First-principles data

We ran PBEsol on ordered Mg0.5Zn0.5O in P4/mmm (+1.5% biaxial strain in the (001) plane) and found that its lattice constant a is 3.049 Å, its lattice constant c is 4.186 Å, its density is 5.193 g/cm³, its mean distance to the nearest neighbour is 2.093 Å, its shortest distance from Mg to its first shell of neighbours is 2.093 Å and its longest distance from Mg to its first shell of neighbours is 2.156 Å.

We ran PBEsol on Ta6Mo in C2/m (+2% uniaxial strain along [010]) and found that its lattice constant a is 10.23 Å, its lattice constant b is 3.307 Å, its lattice constant c is 7.266 Å, its density is 16.13 g/cm³, its mean distance to the nearest neighbour is 2.778 Å and its shortest distance from Mo to its first shell of neighbours is 2.756 Å.

When ordered W0.5Mo0.5Si2 in P4/mmm (-1% uniaxial strain along [110]) is calculated with PBEsol, the lattice constant a is 3.184 Å, the lattice constant c is 7.835 Å, the density is 8.201 g/cm³, the mean distance to the nearest neighbour is 2.585 Å, the shortest distance from Si to its first shell of neighbours is 2.579 Å and the longest distance from Si to its first shell of neighbours is 2.628 Å.

We ran PBE+U on Gd6Ag23Ge in Fm-3m and found that its lattice constant a is 13.56 Å.

We ran PBE on a two-dimensional (2D) nanosheet of antimony tritelluride and found that its lattice constant a is 4.301 Å, its mean distance to the nearest neighbour is 3.047 Å, its height between the outermost atoms is 7.403 Å, its shortest distance from Sb to its first shell of neighbours is 3.012 Å and its longest distance from Sb to its first shell of neighbours is 3.186 Å.

We ran PBE+D3(BJ) on PbSnAs2 in R3m (at 4 GPa) and found that its lattice constant a is 4.018 Å, its lattice constant c is 25.46 Å, its density is 6.658 g/cm³, its mean distance to the nearest neighbour is 2.616 Å, its shortest distance from Pb to its first shell of neighbours is 2.729 Å and its longest distance from Pb to its first shell of neighbours is 2.729 Å.

We ran PBE on δ3-molybdenum mononitride and found that its lattice constant a is 5.753 Å, its lattice constant c is 5.661 Å, its density is 9.002 g/cm³, its mean distance to the nearest neighbour is 2.148 Å, its shortest distance from N to its first shell of neighbours is 2.132 Å and its longest distance from N to its first shell of neighbours is 2.229 Å. Experimentally, it has a = 5.725, c = 5.608 Å (hexagonal, N superlattice). Experimentally, MoN (hexagonal) has a density of 9.18 g/cm³ (theoretical density).

We ran r2SCAN on SnSiO4 in I41md (+2.4% biaxial strain in the (001) plane) and found that its lattice constant a is 6.524 Å, its lattice constant c is 5.832 Å, its density is 5.640 g/cm³, its mean distance to the nearest neighbour is 1.810 Å, its shortest distance from Sn to its first shell of neighbours is 2.032 Å and its longest distance from Sn to its first shell of neighbours is 2.059 Å.

When wurtzite zinc(II) oxide in P6_3mc (+1% uniaxial strain along [1-100]) is calculated with LDA, the lattice constant a is 3.207 Å, the lattice constant c is 5.138 Å, the density is 5.949 g/cm³, the mean distance to the nearest neighbour is 1.945 Å, the shortest distance from O to its first shell of neighbours is 1.945 Å and the longest distance from O to its first shell of neighbours is 1.952 Å. In experiments on unstrained ZnO (wurtzite, P63mc), a = 3.24, c = 5.18 Å. In experiments on unstrained ZnO (zincite, P63mc), the density is 5.606 g/cm³.

When Sr2YNi3O8 in P4/mmm is calculated with PBE+U, the lattice constant a is 3.861 Å and the lattice constant c is 11.41 Å.

When Pb2ZrSnO6 in R3m (at 5 GPa) is calculated with LDA, the lattice constant a is 5.723 Å, the lattice constant c is 14.16 Å, the density is 8.935 g/cm³, the mean distance to the nearest neighbour is 2.092 Å, the shortest distance from Pb to its first shell of neighbours is 2.439 Å and the longest distance from Pb to its first shell of neighbours is 2.474 Å.

We ran PBE on Sc5Al2N7 in R-3m (-2% uniaxial strain along [0001]) and found that its lattice constant a is 3.130 Å, its lattice constant c is 52.09 Å, its density is 4.248 g/cm³, its mean distance to the nearest neighbour is 2.178 Å, its shortest distance from Sc to its first shell of neighbours is 2.220 Å and its longest distance from Sc to its first shell of neighbours is 2.224 Å.

When ScZn3 in P63/mmc is calculated with PBEsol, the lattice constant a is 5.806 Å, the lattice constant c is 4.315 Å, the density is 6.357 g/cm³ and the mean distance to the nearest neighbour is 2.707 Å.

When ordered Zr0.75Ti0.25O2 in C222 is calculated with PBEsol, the lattice constant a is 5.568 Å, the lattice constant b is 10.43 Å, the lattice constant c is 5.577 Å, the density is 4.610 g/cm³, the mean distance to the nearest neighbour is 2.008 Å and the shortest distance from Ti to its first shell of neighbours is 1.956 Å.

We ran r2SCAN on Sn4GeSi7 in Cm (+2% uniaxial strain along [010]) and found that its lattice constant a is 17.92 Å, its lattice constant b is 4.191 Å, its lattice constant c is 8.280 Å, its density is 4.094 g/cm³, its mean distance to the nearest neighbour is 2.464 Å and its shortest distance from Si to its first shell of neighbours is 2.369 Å.

When pyrargyrite silver orthothioantimonite in R3c (-2.4% biaxial strain in the (0001) plane) is calculated with PBEsol, the lattice constant a is 10.38 Å, the lattice constant c is 9.494 Å, the density is 6.088 g/cm³, the mean distance to the nearest neighbour is 2.414 Å, the shortest distance from Sb to its first shell of neighbours is 2.503 Å and the longest distance from Sb to its first shell of neighbours is 2.503 Å. Experiment gives unstrained Ag3SbS3 (R3c) a = 11.09, c = 8.76 Å and a density of 5.85 g/cm³.